## In3S4 [Cm, no. 8]
r2SCAN results
density: 4.66 g/cm³
energy above competing phases: 36 meV/atom
cohesive energy: 3.43 eV/atom